r2SCAN meta-GGA gives hexagonal CaLa4O13Si3 (space group P6_3, no. 173) a highest phonon frequency of 1014 cm-1, a mean phonon frequency of 395 cm-1, a Debye temperature of the mean phonon frequency of 758 K, a widest phonon gap of 281 cm-1, a zero point energy of 73.5 meV/atom and an isochoric specific heat at 298 K of 0.431 J/(g K).